First-principles data

Sb4SSeTe4 [Cm] by PET-MAD-S 1.6+D3(BJ) (machine-learned potential) => B_0 33 GPa
Al3TaTi2 (110) [#47], film thickness 4.6 Å by optB86b-vdW => electronic DOS in a window of about ±0.2 eV centered on the Fermi energy 1.404 states/eV per atom
delta′-NNb (10-10) [#194], film thickness 5.0 Å by WC (remark: doubtful: it includes the strain energy of another functional's geometry) => surface energy σ 2.35 J/m2
orthorhombic GeN2Zn (100), film thickness 8.3 Å by PBE+D3 (remark: doubtful: it includes the strain energy of another functional's geometry) => surface energy σ 2.01 J/m2
GdScO3 [Pnma], (100) surface, 11.5 Å film by GGA-PBE => IP 5.78 eV
AgAu2In2Pd5 [#6] by LAK (remark: doubtful: it includes the strain energy of another functional's geometry) => E_mix (ref. AuAg3In and AuPd3In, both R3m) -48.81 meV/atom
B27 SiTi, neutral vacant Ti site, cell size N_atoms = 32 by r2SCAN meta-GGA => electronic DOS in a window of about ±0.4 eV centered on the Fermi energy 0.456 states/eV per atom
ilmenite-type MgSnO3 [R-3], (0001) surface, 14.1 Å film by PBE+D3(BJ) => IP 6.12 eV
AlInO3 [#161] by PW91 => calculated band gap E_g 2.09 eV
B5NP4 [#8], neutral vacant P site (site 1 of 4), cell size N_atoms = 30 by GGA-PBEsol (remark: doubtful) => total magnetization of the cell 0.025 μ_B, maximum atom-resolved spin moment 0.007 μ_B
PtNiGeSi, (110) film, about 7 Å thick ({110} on the underlying tetragonal axes), with V for the outermost Ge by GGA-PBE => total magnetic moment per atom 0.20 μB/atom
HfN4Nb3 [#44], neutral Nb antisite on the Hf site, cell size N_atoms = 32 by GGA-PBEsol => electronic DOS in a window of about ±0.4 eV centered on the Fermi energy 0.290 states/eV per atom